crystal & method & remark & Pb-Cl internuclear separation (center-ligand) [Å] & IAO atomic charge at the Pb center [e] & q$_{Bader}$(Pb), central atom [e] \\
\hline
gaseous PbCl & PBE0-D3(BJ) & spin-orbit coupling is treated only roughly & 2.460 & 0.41 & 0.60 \\